Simulation summary

Task: estimate the RPBE on rescaled PBEsol geometries result for the solute Ag on the (111) surface of Co (Fm-3m) (unreconstructed, with the B step (close-packed, with a triangular microfacet), on the vicinal (332) surface with terraces 11.3 Å wide, one Ag per 7.3 Å of step, relative to Ag in place of a top-layer Co atom in the terrace's middle) (remark: not checked against measurements).
Answer: site energy (in place of a step-edge Co atom) -0.54 eV, site energy (in place of a top-layer Co atom at the step's foot) 0.80 eV, site energy (attached to the step as an adatom, with the extra Co atom at the bulk's energy) -0.60 eV and site energy (as an adatom on the terrace, with the extra Co atom at the bulk's energy) -0.32 eV

Q: What does r²SCAN (VASP) give for Ga_C at the ISF on the (111) plane in carbon (C) (#227) (charge 0, carrier retained (heavily doped case), bulk site taken as zero) (remark: not checked against measurements)?
A: The site energy (0.3 Å from the fault's middle, in hexagonal stacking) is -0.673 eV, the site energy (1.8 Å from the fault's middle, in hexagonal stacking) is -0.316 eV, the site energy (2.3 Å from the fault's middle, in cubic stacking) is -0.313 eV, the site energy (3.9 Å from the fault's middle, in cubic stacking) is 0.067 eV and the site energy (10.1 Å from the fault's middle, in cubic stacking) is 0.000 eV.

Q: What does HSE06 on r²SCAN geometries (VASP) give for Sb on Se's site at the I2 stacking fault on (0001) in CdSe (P63mc) (charge -1, relative to its site in the bulk on the polar fault's lower-energy side) (remark: not checked against measurements; uncertain by about 0.01 eV from the potential step across the fault)?
A: The site energy (0.4 Å from the fault's middle towards the anion face, in cubic stacking) is 0.005 eV and the site energy (3.1 Å from the fault's middle towards the cation face, in cubic stacking) is -0.009 eV.

Task: estimate the HSE06 on r²SCAN geometries (VASP) result for As on Al's site at the intrinsic stacking fault on (111) in AlN (F-43m) (charge 0, relative to its site in the bulk) (remark: not checked against measurements; a lower structure may be missing).
Answer: site energy (0.3 Å from the fault's middle towards the cation face, in hexagonal stacking) 0.111 eV, site energy (2.2 Å from the fault's middle towards the anion face, in hexagonal stacking) 0.032 eV and site energy (4.7 Å from the fault's middle towards the anion face, in cubic stacking) -0.196 eV

Q: What does DFT (PBEsol) give for antimony as a solute on the (100) face of copper (Cu) (#225) ((9 -1 1) vicinal without reconstruction, 11.4 Å wide terraces separated by steps running along [011], Sb–Sb spacing 7.6 Å parallel to the steps, with respect to Sb replacing an outermost-layer Cu atom midway between steps) (remark: not checked against measurements)?
A: The site energy (in place of a step-edge Cu atom) is -0.21 eV, the site energy (in place of a top-layer Cu atom at the step's foot) is 0.57 eV, the site energy (attached to the step as an adatom, with the extra Cu atom at the bulk's energy) is 0.01 eV and the site energy (as an adatom on the terrace, with the extra Cu atom at the bulk's energy) is 0.32 eV.